According to LAK on r2SCAN geometries, an O atom (bonded to 2 Ga and 1 Zn; 2.38 Å from the defect) at interstitial H (charge -1; as H on metal; nearest metals Ga at 1.6 Å, Zn at 2.1 Å, Ga at 2.3 Å, Ga at 2.9 Å and Ga at 3.1 Å) in amorphous Ga-Zn oxide (Ga:Zn = 2:1) (remark: such values missed their lab check; a learned potential made the glass; usually not the lowest form at this charge; includes a lasting rearrangement of the glass) has a C_Q(¹⁷O) of 3.14 MHz.

At the HSE06 on r2SCAN geometries level, an O atom (bonded to 2 In, 1 Ga and 1 Zn; 3.24 Å from the defect) at an O vacancy (charge 0; the missing O was bonded to 1 In, 1 Ga and 1 Zn; nearest metals Zn at 1.5 Å, In at 1.6 Å, Ga at 2.6 Å, Ga at 3.3 Å and In at 3.7 Å) in amorphous InGaZnO4 generated with a cooling rate of 3 K/ps (remark: such values missed their lab check; a learned potential made the glass) shows a C_Q(¹⁷O) of 1.91 MHz.

At the DFT (r2SCAN) level, an O atom (bonded to 1 In, 1 Ga and 2 Zn; 3.22 Å from the defect) at interstitial H (charge -1; as a hydroxyl; nearest metals Zn at 2.5 Å, In at 2.6 Å, Zn at 2.9 Å, In at 2.9 Å and Zn at 3.4 Å) in amorphous In-Ga-Zn oxide (In:Ga:Zn = 1:1:4) (remark: such values missed their lab check; a learned potential made the glass; metals trap two of the electrons, and in HSE06 such forms are almost never as stable as charge +1; includes a lasting rearrangement of the glass; the sign means little, as η is near 1) shows a C_Q(¹⁷O) of -1.89 MHz and a quadrupole asymmetry parameter η of 0.90.

At the HSE06 on r2SCAN geometries level, an O atom (bonded to 2 Ga and 1 Zn at 1.83 to 1.94 Å) in a-InGaZnO (In:Ga:Zn = 1:2:1) (quenched sample no. 8, free of defects) (remark: such values missed their lab check; a learned potential made the glass) shows a C_Q(¹⁷O) of 5.49 MHz.

According to LAK on r2SCAN geometries, an O atom (bonded to 1 Ga and 2 Zn; 3.70 Å from the defect) at an O vacancy (charge 0; the missing O was bonded to 4 Zn; nearest metals Zn at 1.5 Å, Zn at 1.8 Å, Zn at 1.9 Å, Zn at 2.5 Å and Zn at 3.3 Å) in amorphous Ga-Zn oxide (Ga:Zn = 1:5) (remark: such values missed their lab check; a learned potential made the glass) has a C_Q(¹⁷O) of 4.94 MHz.

At the LAK on r2SCAN geometries level, an O atom (bonded to 3 In and 1 Zn; 2.92 Å from the defect) at an O vacancy holding two H (charge 0; as two H on metals; the missing O was bonded to 2 In and 2 Zn; nearest metals Zn at 2.0 Å, In at 2.1 Å, Zn at 2.5 Å, In at 2.7 Å and In at 3.4 Å) in amorphous ternary oxide containing indium and zinc in a mole ratio of 1 to 1 (remark: such values missed their lab check; a learned potential made the glass; the structure isn't a minimum in HSE06) shows a C_Q(¹⁷O) of -2.33 MHz.

According to DFT (r2SCAN), an O atom (bonded to 1 In, 1 Ga and 2 Zn; 3.87 Å from the defect) at interstitial H (charge +1; as a hydroxyl; nearest metals Zn at 2.5 Å, Ga at 2.5 Å, Zn at 2.5 Å, In at 2.7 Å and In at 2.7 Å) in a-InGaZnO (In:Ga:Zn = 2:1:2) (remark: such values missed their lab check; a learned potential made the glass; includes a lasting rearrangement of the glass) has a C_Q(¹⁷O) of 2.52 MHz and a quadrupole asymmetry parameter η of 0.63.

At the HSE06 on r2SCAN geometries level, an O atom (bonded to 3 In and 1 Ga at 1.93 to 2.32 Å) in amorphous In-Ga oxide (In:Ga = 3:1) (defect-free, quenched sample 5) (remark: such values missed their lab check; a learned potential made the glass) shows a C_Q(¹⁷O) of 2.79 MHz.

According to LAK on r2SCAN geometries, an O atom (bonded to 3 Ga; 3.32 Å from the defect) at interstitial H (charge -1; as a hydroxyl; nearest metals Ga at 2.4 Å, Ga at 2.5 Å, Ga at 2.8 Å, Ga at 3.0 Å and Ga at 3.0 Å) in non-crystalline Ga2O3 (remark: such values missed their lab check; a learned potential made the glass; metals trap two of the electrons; includes a lasting rearrangement of the glass) has a C_Q(¹⁷O) of 6.07 MHz.

According to LAK on r2SCAN geometries, an O atom (bonded to 3 Ga; 2.80 Å from the defect) at an O vacancy (charge 0; the missing O was bonded to 2 Ga and 1 Zn; nearest metals Ga at 1.2 Å, Ga at 1.6 Å, Zn at 2.5 Å, Ga at 3.1 Å and Ga at 3.3 Å) in amorphous ternary oxide containing gallium and zinc in a mole ratio of 5 to 1 (remark: such values missed their lab check; a learned potential made the glass) has a C_Q(¹⁷O) of 5.90 MHz.

At the HSE06 on r2SCAN geometries level, an O atom (bonded to 1 In and 3 Zn at 1.94 to 2.12 Å) in a-InGaZnO (In:Ga:Zn = 1:3:6) (quenched sample no. 5, free of defects) (remark: such values missed their lab check; a learned potential made the glass) shows a C_Q(¹⁷O) of -1.77 MHz.

At the DFT (r2SCAN) level, an O atom (bonded to 1 In and 3 Zn; 3.79 Å from the defect) at interstitial H (charge -1; as H on metal; nearest metals In at 1.8 Å, Zn at 1.9 Å, Zn at 2.1 Å, In at 2.9 Å and In at 2.9 Å) in amorphous ternary oxide containing indium and zinc in a mole ratio of 1 to 2 (remark: such values missed their lab check; a learned potential made the glass; usually not the lowest form at this charge) shows a C_Q(¹⁷O) of -2.78 MHz and a quadrupole asymmetry parameter η of 0.30.

According to HSE06 on r2SCAN geometries, an O atom (bonded to 3 In and 1 Ga at 1.94 to 2.36 Å) in amorphous ternary oxide containing indium and gallium in a mole ratio of 2 to 1 (quenched sample no. 4, free of defects) (remark: such values missed their lab check; a learned potential made the glass) has a C_Q(¹⁷O) of 3.65 MHz.

At the LAK on r2SCAN geometries level, an O atom (bonded to 4 In; 2.94 Å from the defect) at interstitial H (charge -1; as a hydroxyl; nearest metals Ga at 2.7 Å, Zn at 2.7 Å, In at 2.8 Å, In at 3.0 Å and In at 3.2 Å) in amorphous In-Ga-Zn oxide (In:Ga:Zn = 10:1:1) (remark: such values missed their lab check; a learned potential made the glass; it may ionize in a larger cell; metals trap two of the electrons, and in HSE06 such forms are almost never as stable as charge +1; includes a lasting rearrangement of the glass) shows a C_Q(¹⁷O) of 1.67 MHz.

According to HSE06 on r2SCAN geometries, an O atom (bonded to 1 In and 3 Zn; 2.73 Å from the defect) (the higher in coupling of 2 such) at interstitial H (charge -1; as H on metal; nearest metals Zn at 1.6 Å, Zn at 1.9 Å, Zn at 2.1 Å, Zn at 3.0 Å and Zn at 3.1 Å) in amorphous ternary oxide containing indium and zinc in a mole ratio of 1 to 5 (remark: such values missed their lab check; a learned potential made the glass; usually not the lowest form at this charge) has a C_Q(¹⁷O) of 3.34 MHz.

According to HSE06 on r2SCAN geometries, an O atom (bonded to 3 In at 2.08 to 2.20 Å) in amorphous ternary oxide containing indium and zinc in a mole ratio of 5 to 1 (quenched sample no. 7, free of defects) (remark: such values missed their lab check; a learned potential made the glass) has a C_Q(¹⁷O) of 3.60 MHz.

According to DFT (r2SCAN), an O atom (bonded to 1 In and 2 Ga; 2.75 Å from the defect) at an O vacancy (charge +2; the missing O was bonded to 1 In, 2 Ga and 1 Zn; nearest metals In at 2.4 Å, Ga at 2.5 Å, Zn at 2.7 Å, Ga at 2.8 Å and Zn at 3.2 Å) in a-InGaZnO (In:Ga:Zn = 1:4:1) (remark: such values missed their lab check; a learned potential made the glass; includes a lasting rearrangement of the glass; the sign means little, as η is near 1) has a C_Q(¹⁷O) of 4.80 MHz and a quadrupole asymmetry parameter η of 0.91.

According to DFT (r2SCAN), an O atom (bonded to 2 In and 2 Zn; 3.97 Å from the defect) at an O vacancy (charge +2; the missing O was bonded to 3 In and 1 Zn; nearest metals Zn at 2.1 Å, In at 2.5 Å, In at 2.6 Å, In at 2.8 Å and Zn at 3.1 Å) in amorphous In-Ga-Zn oxide (In:Ga:Zn = 5:1:3) (remark: such values missed their lab check; a learned potential made the glass; includes a lasting rearrangement of the glass) has a C_Q(¹⁷O) of -1.39 MHz and a quadrupole asymmetry parameter η of 0.74.

At the DFT (r2SCAN) level, an O atom (neighbours In at 2.08 Å (which has 5 O), In at 2.18 Å (5 O), In at 2.19 Å (5 O), In at 2.27 Å (5 O); 2.58 Å from the defect) at an O vacancy holding one H (charge +1; as H on metal; the missing O was bonded to 4 In; nearest metals In at 1.9 Å, In at 2.2 Å, In at 2.2 Å, In at 2.7 Å and In at 3.4 Å) in amorphous In2O3 (remark: such values missed their lab check; a learned potential made the glass) shows a C_Q(¹⁷O) of -1.34 MHz and a quadrupole asymmetry parameter η of 0.44.

At the HSE06 on r2SCAN geometries level, an O atom (bonded to 1 Ga and 3 Zn; 3.06 Å from the defect) at an O vacancy with one H 2.4 Å away (charge -1; as H on metal; the missing O was bonded to 1 Ga and 3 Zn; the metals nearest to the vacant site are Zn at 1.6 Å, Ga at 1.8 Å, Zn at 2.0 Å, Zn at 2.5 Å and Zn at 3.5 Å) in amorphous Ga-Zn oxide (Ga:Zn = 1:2) (remark: such values missed their lab check; a learned potential made the glass; metals trap two of the electrons, and in HSE06 such forms are almost never as stable as charge +1) shows a C_Q(¹⁷O) of 3.40 MHz.

According to HSE06 on r2SCAN geometries, an O atom (bonded to 1 In, 2 Ga and 1 Zn; to 1 In and 2 Ga without the defect; 3.61 Å from the defect) at interstitial H (charge +1; as a hydroxyl; nearest metals Zn at 2.4 Å, Ga at 2.4 Å, In at 2.4 Å, Zn at 2.6 Å and In at 2.7 Å) in amorphous In-Ga-Zn oxide (In:Ga:Zn = 2:1:3) (remark: such values missed their lab check; a learned potential made the glass; includes a lasting rearrangement of the glass; the sign means little, as η is near 1) has a C_Q(¹⁷O) of -2.44 MHz.

According to LAK on r2SCAN geometries, an O atom (bonded to 1 In, 1 Ga and 1 Zn; 2.76 Å from the defect) at an O vacancy holding two H (charge 0; as two H on metals; the missing O was bonded to 4 Zn; nearest metals Zn at 1.9 Å, Zn at 1.9 Å, Zn at 1.9 Å, Zn at 2.2 Å and Ga at 3.5 Å) in a-InGaZnO (In:Ga:Zn = 5:1:6) (remark: such values missed their lab check; a learned potential made the glass) has a C_Q(¹⁷O) of 3.87 MHz.

According to HSE06 on r2SCAN geometries, an O atom (bonded to 2 In and 2 Ga at 2.06 to 2.23 Å) in amorphous ternary oxide containing indium and gallium in a mole ratio of 1 to 2 (quenched sample no. 5, free of defects) (remark: such values missed their lab check; a learned potential made the glass) has a C_Q(¹⁷O) of 2.54 MHz.

At the LAK on r2SCAN geometries level, an O atom (bonded to 1 Ga and 2 Zn; 3.42 Å from the defect) at an O vacancy holding one H (charge -1; as H on metal; the missing O was bonded to 1 In, 1 Ga and 2 Zn; nearest metals In at 2.0 Å, Zn at 2.0 Å, Zn at 2.1 Å, Ga at 2.2 Å and Zn at 3.4 Å) in a-InGaZnO (In:Ga:Zn = 1:1:2) (remark: such values missed their lab check; a learned potential made the glass; metals trap two of the electrons, and in HSE06 such forms are almost never as stable as charge +1) shows a C_Q(¹⁷O) of 4.12 MHz.

According to HSE06 on r2SCAN geometries, an O atom (bonded to 2 Ga and 1 Zn at 1.85 to 2.12 Å) in a-InGaZnO (In:Ga:Zn = 3:2:1) (quenched sample no. 3, free of defects) (remark: such values missed their lab check; a learned potential made the glass; the sign means little, as η is near 1) has a C_Q(¹⁷O) of -5.36 MHz.

At the LAK on r2SCAN geometries level, an O atom (bonded to 1 In and 2 Ga; 3.93 Å from the defect) at an O vacancy (charge +2; the missing O was bonded to 2 In and 1 Ga; nearest metals Ga at 2.1 Å, In at 2.2 Å, In at 2.3 Å, In at 3.1 Å and Zn at 3.4 Å) in a-InGaZnO (In:Ga:Zn = 3:1:1) (remark: such values missed their lab check; a learned potential made the glass) shows a C_Q(¹⁷O) of 4.25 MHz.

At the DFT (r2SCAN) level, an O atom (bonded to 2 In and 2 Ga; 2.83 Å from the defect) at an O vacancy holding one H (charge +1; as H on metal; the missing O was bonded to 1 In and 2 Ga; nearest metals Ga at 1.8 Å, In at 2.2 Å, Ga at 2.5 Å, Ga at 3.4 Å and Ga at 3.8 Å) in a-InGaZnO (In:Ga:Zn = 2:3:1) (remark: such values missed their lab check; a learned potential made the glass) shows a C_Q(¹⁷O) of -3.35 MHz and a quadrupole asymmetry parameter η of 0.81.

According to DFT (r2SCAN), an O atom (bonded to 4 In; 2.65 Å from the defect) at interstitial H (charge -1; as H on metal; nearest metals In at 1.7 Å, Zn at 1.8 Å, In at 2.1 Å, In at 3.3 Å and In at 3.4 Å) in amorphous ternary oxide containing indium and zinc in a mole ratio of 2 to 1 (remark: such values missed their lab check; a learned potential made the glass; usually not the lowest form at this charge) has a C_Q(¹⁷O) of -2.11 MHz and a quadrupole asymmetry parameter η of 0.87.

According to LAK on r2SCAN geometries, an O atom (bonded to 1 In and 3 Zn; 3.01 Å from the defect) at an O vacancy holding one H (charge +1; as H on metal; the missing O was bonded to 4 Zn; nearest metals Zn at 1.9 Å, Zn at 2.0 Å, Zn at 2.1 Å, Zn at 2.7 Å and Zn at 3.4 Å) in amorphous In-Zn oxide (In:Zn = 1:3) (remark: such values missed their lab check; a learned potential made the glass) has a C_Q(¹⁷O) of -1.76 MHz.

According to HSE06 on r2SCAN geometries, an O atom (bonded to 1 Ga and 3 Zn; 3.78 Å from the defect) at an O vacancy holding two H (charge +2; as one H on metal and a hydroxyl; the missing O was bonded to 2 Ga and 1 Zn; nearest metals Ga at 1.8 Å, Zn at 2.2 Å, Ga at 2.9 Å, Zn at 3.1 Å and Ga at 3.2 Å) in amorphous ternary oxide containing gallium and zinc in a mole ratio of 1 to 1 (remark: such values missed their lab check; a learned potential made the glass) has a C_Q(¹⁷O) of -1.73 MHz.

At the HSE06 on r2SCAN geometries level, an O atom (bonded to 2 Ga and 2 Zn; 2.99 Å from the defect) at an O vacancy with one H 2.1 Å away (charge -1; as H on metal; the missing O was bonded to 1 In, 1 Ga and 1 Zn; the metals nearest to the vacant site are Zn at 1.5 Å, Ga at 1.6 Å, In at 2.4 Å, Ga at 3.1 Å and Zn at 3.3 Å) in amorphous In-Ga-Zn oxide (In:Ga:Zn = 1:3:2) (remark: such values missed their lab check; a learned potential made the glass; the structure isn't a minimum in HSE06; metals trap two of the electrons, and in HSE06 such forms are almost never as stable as charge +1) shows a C_Q(¹⁷O) of -1.82 MHz.

According to HSE06 on r2SCAN geometries, an O atom (bonded to 2 In and 1 Zn; 2.57 Å from the defect) at an O vacancy holding one H (charge +1; as H on metal; the missing O was bonded to 3 In; nearest metals In at 2.1 Å, In at 2.2 Å, In at 2.2 Å, In at 3.0 Å and In at 3.5 Å) in a-InGaZnO (In:Ga:Zn = 4:1:1) (remark: such values missed their lab check; a learned potential made the glass) has a C_Q(¹⁷O) of 6.69 MHz.